Calculations on C diffusion along the Rh(111)/Ti-terminated TiN(111) coincidence interface (matched at 16:13 surface cells, rotated by 13.9°, TiN strained by -0.4% and -0.4%) with r2SCAN (remark: this method missed its lab check; an idealized interface; metastable, as the host can rebuild around the defect) yield a relative stability of substitutional C (energy above the lowest-energy C state there) of 1.76 eV.
Calculations on gaseous ZrCl4(PMe3)⁺ (doublet, cation of: tetrachloro(trimethylphosphine)zirconium) with ωB97X-D3(BJ) yield a net atomic charge of zirconium in the Hirshfeld scheme of 0.62 e, an algebraically smallest Hirshfeld charge of an individual chlorine atom of -0.12 e, a most positive Cl net atomic charge by Hirshfeld partitioning of -0.09 e, a Hirshfeld charge on the trimethylphosphine ligand of 0.84 e, a Hirshfeld spin population on the Zr atom of 0.03 and a lowest integrated spin density on a single Cl atom (Hirshfeld partitioning) of 0.00.